DFT results

## Mo + Os system (two neutral atoms in free space), head-on impact, CM-frame energies, lowest electronic state obtained
scalar-relativistic ωB97M-V results
remark: not checked against measurements; lacks spin-orbit coupling, which matters here
distance of closest approach (at 1 eV): 1.707 Å
distance of closest approach (at 3 eV): 1.653 Å
distance of closest approach (at 10 eV): 1.534 Å
distance of closest approach (at 30 eV): 1.373 Å
distance of closest approach (at 100 eV): 1.158 Å

## Al + Hf system (two neutral atoms in free space), head-on impact, CM-frame energies, lowest electronic state obtained
scalar-relativistic MP2 results
remark: not checked against measurements; lacks spin-orbit coupling, which matters here
distance of closest approach (at 10 eV): 1.580 Å
distance of closest approach (at 30 eV): 1.314 Å
distance of closest approach (at 100 eV): 1.030 Å

## an isolated pair of neutral Ca and Ni atoms, lowest electronic state found, head-on collision, by centre-of-mass energy
scalar-relativistic PBE0 results
remark: not checked against measurements
distance of closest approach (at 1000 eV): 0.507 Å
distance of closest approach (at 3000 eV): 0.3394 Å

## Zn + Tc system (two neutral atoms in free space), head-on impact, CM-frame energies, lowest electronic state obtained
scalar-relativistic ωB97M-V results
remark: not checked against measurements
distance of closest approach (at 1000 eV): 0.610 Å
distance of closest approach (at 3000 eV): 0.4355 Å

## an isolated pair of neutral Co and W atoms, lowest electronic state found, head-on collision, by centre-of-mass energy
scalar-relativistic MP2 results
remark: not checked against measurements
distance of closest approach (at 300 eV): 0.844 Å

## V + Ge system (two neutral atoms in free space), head-on impact, CM-frame energies, lowest electronic state obtained
scalar-relativistic PBE0 results
remark: not checked against measurements
distance of closest approach (at 1 eV): 1.796 Å
distance of closest approach (at 3 eV): 1.686 Å
distance of closest approach (at 10 eV): 1.492 Å
distance of closest approach (at 30 eV): 1.264 Å
distance of closest approach (at 100 eV): 1.002 Å
distance of closest approach (at 300 eV): 0.760 Å

## Cs + Lu system (two neutral atoms in free space), head-on impact, CM-frame energies, lowest electronic state obtained
scalar-relativistic ωB97M-V results
remark: not checked against measurements
distance of closest approach (at 1 eV): 2.634 Å
distance of closest approach (at 3 eV): 2.325 Å
distance of closest approach (at 10 eV): 1.964 Å
distance of closest approach (at 30 eV): 1.629 Å
distance of closest approach (at 100 eV): 1.286 Å
distance of closest approach (at 300 eV): 1.003 Å

## Ga + Bi system (two neutral atoms in free space), head-on impact, CM-frame energies, lowest electronic state obtained
scalar-relativistic Hartree-Fock results
remark: not checked against measurements
distance of closest approach (at 300 eV): 0.935 Å
distance of closest approach (at 1000 eV): 0.690 Å
distance of closest approach (at 3000 eV): 0.506 Å

## Ag + Hg system (two neutral atoms in free space), head-on impact, CM-frame energies, lowest electronic state obtained
scalar-relativistic PBE0 results
remark: not checked against measurements
distance of closest approach (at 1 eV): 2.226 Å
distance of closest approach (at 3 eV): 2.046 Å
distance of closest approach (at 10 eV): 1.803 Å
distance of closest approach (at 30 eV): 1.557 Å
distance of closest approach (at 100 eV): 1.269 Å
distance of closest approach (at 300 eV): 1.008 Å

## Tc + Lu system (two neutral atoms in free space), head-on impact, CM-frame energies, lowest electronic state obtained
scalar-relativistic PBE0 results
remark: not checked against measurements
distance of closest approach (at 1 eV): 1.781 Å
distance of closest approach (at 3 eV): 1.702 Å
distance of closest approach (at 10 eV): 1.550 Å
distance of closest approach (at 30 eV): 1.367 Å
distance of closest approach (at 100 eV): 1.139 Å
distance of closest approach (at 300 eV): 0.926 Å

## He + Tc system (two neutral atoms in free space), head-on impact, CM-frame energies, lowest electronic state obtained
scalar-relativistic CCSD(T) results
remark: not checked against measurements
distance of closest approach (at 1000 eV): 0.2654 Å
distance of closest approach (at 3000 eV): 0.1491 Å

## an isolated pair of neutral Ar and Te atoms, lowest electronic state found, head-on collision, by centre-of-mass energy
scalar-relativistic Hartree-Fock results
remark: not checked against measurements
distance of closest approach (at 1 eV): 2.715 Å
distance of closest approach (at 3 eV): 2.247 Å
distance of closest approach (at 10 eV): 1.782 Å
distance of closest approach (at 30 eV): 1.475 Å
distance of closest approach (at 100 eV): 1.152 Å
distance of closest approach (at 300 eV): 0.857 Å